[r2SCAN+rVV10] C15H13Cl3EuN3O (P-1): electrons per atom (filled shells, N 2p) = 3.6, band centre from the valence band top (filled shells, N 2p) = -4.02 eV, electrons per atom (filled shells, H 1s) = 0.6, band centre from the valence band top (filled shells, H 1s) = -5.86 eV, electrons per atom (filled shells, Eu 5d) = 1.3, band centre from the valence band top (filled shells, Eu 5d) = -2.18 eV
[r2SCAN+U+rVV10] rhombohedral MnTeF2 (#166): electrons per atom (filled shells, F 2p) = 5.7, band centre from the Fermi level (filled shells, F 2p) = -6.03 eV
[r2SCAN meta-GGA] rhombohedral intermetallic LaMgPd4Ga2 (#166): electrons per atom (filled shells, La 5d) = 2.0, band centre from the Fermi level (filled shells, La 5d) = -2.17 eV, electrons per atom (filled shells, La 4f) = 0.2, band centre from the Fermi level (filled shells, La 4f) = -1.99 eV, electrons per atom (filled shells, Pd 4d) = 9.4, band centre from the Fermi level (filled shells, Pd 4d) = -3.45 eV
[r2SCAN meta-GGA] orthorhombic intermetallic Cu3Zn2 (#43): electrons per atom (filled shells, Cu 3d) = 9.8, band centre from the Fermi level (filled shells, Cu 3d) = -3.18 eV, electrons per atom (filled shells, Zn 3d) = 10, band centre from the Fermi level (filled shells, Zn 3d) = -7.61 eV
[r2SCAN+rVV10] RbAuZrTe3 (P21/m): electrons per atom (filled shells, Te 5s) = 1.8, band centre from the valence band top (filled shells, Te 5s) = -11.44 eV, electrons per atom (filled shells, Te 5p) = 4.6, band centre from the valence band top (filled shells, Te 5p) = -2.85 eV
[r2SCAN meta-GGA] orthorhombic lanthanum indium germanide (La3InGe2) (#71): electrons per atom (filled shells, La 5d) = 2.1, band centre from the Fermi level (filled shells, La 5d) = -1.84 eV, electrons per atom (filled shells, La 4f) = 0.1, band centre from the Fermi level (filled shells, La 4f) = -1.19 eV, electrons per atom (filled shells, In 5s) = 1.2, band centre from the Fermi level (filled shells, In 5s) = -5.20 eV
[r2SCAN meta-GGA] SrPt2Sn2 (C2/m): electrons per atom (filled shells, Pt 5d) = 9.2, band centre from the Fermi level (filled shells, Pt 5d) = -3.31 eV, electrons per atom (filled shells, Sn 5s) = 1.5, band centre from the Fermi level (filled shells, Sn 5s) = -7.68 eV, electrons per atom (filled shells, Sn 5p) = 2.9, band centre from the Fermi level (filled shells, Sn 5p) = -3.28 eV
[r2SCAN+U] monoclinic Fe2P2O7 (#14): electrons per atom (filled shells, Fe 3d) = 6.2, band centre from the valence band top (filled shells, Fe 3d) = -3.23 eV, electrons per atom (filled shells, P 3p) = 0.9, band centre from the valence band top (filled shells, P 3p) = -6.89 eV, electrons per atom (filled shells, O 2p) = 4.9, band centre from the valence band top (filled shells, O 2p) = -4.73 eV
[r2SCAN meta-GGA] tetragonal intermetallic ScCo2Zn4 (#139): electrons per atom (filled shells, Sc 3d) = 2.3, band centre from the Fermi level (filled shells, Sc 3d) = -2.04 eV, electrons per atom (filled shells, Co 3d) = 7.9, band centre from the Fermi level (filled shells, Co 3d) = -2.26 eV, electrons per atom (filled shells, Zn 3d) = 9.9, band centre from the Fermi level (filled shells, Zn 3d) = -7.49 eV
[r2SCAN meta-GGA] Pd2Zn6Al (C2/m): electrons per atom (filled shells, Pd 4d) = 9.5, band centre from the Fermi level (filled shells, Pd 4d) = -3.57 eV, electrons per atom (filled shells, Zn 3d) = 10, band centre from the Fermi level (filled shells, Zn 3d) = -7.79 eV, electrons per atom (filled shells, Al 3p) = 2.7, band centre from the Fermi level (filled shells, Al 3p) = -4.04 eV
[r2SCAN meta-GGA] monoclinic lithium americium oxide (Li5AmO5) (#12): electrons per atom (filled shells, Am 6d) = 1.7, band centre from the valence band top (filled shells, Am 6d) = -3.83 eV, electrons per atom (filled shells, Am 5f) = 5.9, band centre from the valence band top (filled shells, Am 5f) = -1.33 eV, electrons per atom (filled shells, O 2p) = 5.0, band centre from the valence band top (filled shells, O 2p) = -2.65 eV
[r2SCAN meta-GGA] In4SnBi (Pmmn): electrons per atom (filled shells, Sn 5p) = 2.4, band centre from the Fermi level (filled shells, Sn 5p) = -2.80 eV, electrons per atom (filled shells, Bi 6s) = 1.8, band centre from the Fermi level (filled shells, Bi 6s) = -10.68 eV, electrons per atom (filled shells, Bi 6p) = 3.1, band centre from the Fermi level (filled shells, Bi 6p) = -2.71 eV
[r2SCAN+rVV10] monoclinic KCs2SbBr6 (#14): electrons per atom (filled shells, Cs 5p) = 6.0, band centre from the valence band top (filled shells, Cs 5p) = -7.11 eV, electrons per atom (filled shells, K 3p) = 6.0, band centre from the valence band top (filled shells, K 3p) = -12.47 eV, electrons per atom (filled shells, Sb 5s) = 2.0, band centre from the valence band top (filled shells, Sb 5s) = -7.28 eV
[r2SCAN meta-GGA] tetragonal RuLaSiN (#129): electrons per atom (filled shells, La 5d) = 1.6, band centre from the Fermi level (filled shells, La 5d) = -3.23 eV, electrons per atom (filled shells, La 4f) = 0.2, band centre from the Fermi level (filled shells, La 4f) = -2.51 eV, electrons per atom (filled shells, Ru 4d) = 7.5, band centre from the Fermi level (filled shells, Ru 4d) = -2.41 eV
[r2SCAN+U] rhombohedral CaCrTiP3O12 (#161): electrons per atom (filled shells, O 2p) = 5.0, band centre from the valence band top (filled shells, O 2p) = -3.55 eV
[r2SCAN meta-GGA] Ta3PdAu (I4mm): electrons per atom (filled shells, Ta 5d) = 4.0, band centre from the Fermi level (filled shells, Ta 5d) = -2.20 eV, electrons per atom (filled shells, Pd 4d) = 9.2, band centre from the Fermi level (filled shells, Pd 4d) = -3.56 eV, electrons per atom (filled shells, Au 5d) = 9.5, band centre from the Fermi level (filled shells, Au 5d) = -5.35 eV
[r2SCAN+rVV10] C11H8FNO (P-1): electrons per atom (filled shells, N 2p) = 3.5, band centre from the valence band top (filled shells, N 2p) = -6.07 eV, electrons per atom (filled shells, F 2p) = 5.3, band centre from the valence band top (filled shells, F 2p) = -6.50 eV
[r2SCAN meta-GGA] cubic intermetallic VMnFeIr (#216): electrons per atom (filled shells, Ir 5d) = 8.0, band centre from the Fermi level (filled shells, Ir 5d) = -3.77 eV
[r2SCAN+rVV10] triclinic C11H8BrNO3 (#2): electrons per atom (filled shells, N 2p) = 3.5, band centre from the valence band top (filled shells, N 2p) = -3.10 eV, electrons per atom (filled shells, Br 4p) = 5.1, band centre from the valence band top (filled shells, Br 4p) = -1.64 eV
[r2SCAN meta-GGA] Ce2CmN3 (Immm): electrons per atom (filled shells, Cm 5f) = 7.1, band centre from the Fermi level (filled shells, Cm 5f) = -2.90 eV, electrons per atom (filled shells, N 2p) = 3.9, band centre from the Fermi level (filled shells, N 2p) = -2.88 eV
[r2SCAN meta-GGA] orthorhombic yttrium rhodium boride (Y7Rh20B14) (#69): electrons per atom (filled shells, Y 4d) = 1.9, band centre from the Fermi level (filled shells, Y 4d) = -3.02 eV, electrons per atom (filled shells, Rh 4d) = 8.2, band centre from the Fermi level (filled shells, Rh 4d) = -3.48 eV, electrons per atom (filled shells, B 2p) = 2.4, band centre from the Fermi level (filled shells, B 2p) = -4.39 eV
[r2SCAN meta-GGA] rhombohedral Rb2SnO6H6 (#148): electrons per atom (filled shells, Rb 4p) = 6.0, band centre from the valence band top (filled shells, Rb 4p) = -8.14 eV, electrons per atom (filled shells, Sn 5s) = 0.7, band centre from the valence band top (filled shells, Sn 5s) = -6.19 eV, electrons per atom (filled shells, Sn 5p) = 1.0, band centre from the valence band top (filled shells, Sn 5p) = -3.62 eV
[r2SCAN meta-GGA] triclinic Tl2Se3O7 (#2): electrons per atom (filled shells, O 2p) = 4.7, band centre from the valence band top (filled shells, O 2p) = -2.66 eV
[r2SCAN meta-GGA] tetragonal intermetallic Fe3Co4Ga (#123): electrons per atom (filled shells, Fe 3d) = 6.6, band centre from the Fermi level (filled shells, Fe 3d) = -3.34 eV, electrons per atom (filled shells, Co 3d) = 7.8, band centre from the Fermi level (filled shells, Co 3d) = -2.51 eV, electrons per atom (filled shells, Ga 4s) = 1.3, band centre from the Fermi level (filled shells, Ga 4s) = -7.80 eV
[r2SCAN+U] rhombohedral FeSiP3O11 (#167): electrons per atom (filled shells, Fe 3d) = 5.5, band centre from the valence band top (filled shells, Fe 3d) = -5.51 eV, electrons per atom (filled shells, Si 3p) = 0.9, band centre from the valence band top (filled shells, Si 3p) = -6.15 eV, electrons per atom (filled shells, P 3p) = 1.1, band centre from the valence band top (filled shells, P 3p) = -5.52 eV
[r2SCAN meta-GGA] LaAg2Zn9 (R-3m): electrons per atom (filled shells, Zn 3d) = 10, band centre from the Fermi level (filled shells, Zn 3d) = -7.92 eV
[r2SCAN+U] monoclinic cesium cobalt chromium fluoride (CsCoCrF6) (#12): electrons per atom (filled shells, Cs 5p) = 6.0, band centre from the valence band top (filled shells, Cs 5p) = -7.05 eV, electrons per atom (filled shells, Co 3d) = 7.1, band centre from the valence band top (filled shells, Co 3d) = -2.15 eV, electrons per atom (filled shells, Cr 3d) = 3.8, band centre from the valence band top (filled shells, Cr 3d) = -2.81 eV
[r2SCAN+rVV10] monoclinic CH7CuN9 (#15): electrons per atom (filled shells, H 1s) = 0.5, band centre from the valence band top (filled shells, H 1s) = -7.77 eV
[r2SCAN+U+rVV10] orthorhombic thallium chromium chloride (TlCrCl3) (#62): electrons per atom (filled shells, Tl 6s) = 1.9, band centre from the valence band top (filled shells, Tl 6s) = -4.52 eV, electrons per atom (filled shells, Tl 6p) = 0.8, electrons per atom (filled shells, Cr 3d) = 4.6, band centre from the valence band top (filled shells, Cr 3d) = -2.13 eV, electrons per atom (filled shells, Cl 3p) = 5.5
[r2SCAN meta-GGA] monoclinic intermetallic TiIrSn (#8): electrons per atom (filled shells, Sn 5p) = 3.0, band centre from the valence band top (filled shells, Sn 5p) = -3.41 eV
[r2SCAN meta-GGA] tetragonal intermetallic Ag2Au9Sn (#123): electrons per atom (filled shells, Ag 4d) = 9.9, band centre from the Fermi level (filled shells, Ag 4d) = -4.55 eV, electrons per atom (filled shells, Au 5d) = 9.8, band centre from the Fermi level (filled shells, Au 5d) = -4.41 eV, electrons per atom (filled shells, Sn 5s) = 1.7, band centre from the Fermi level (filled shells, Sn 5s) = -7.32 eV
[r2SCAN+U+rVV10] AgFeBr4 (P-42c): electrons per atom (filled shells, Ag 4d) = 9.9, band centre from the valence band top (filled shells, Ag 4d) = -1.98 eV, electrons per atom (filled shells, Fe 3d) = 5.9, band centre from the valence band top (filled shells, Fe 3d) = -5.78 eV, electrons per atom (filled shells, Br 4p) = 5.5, band centre from the valence band top (filled shells, Br 4p) = -2.01 eV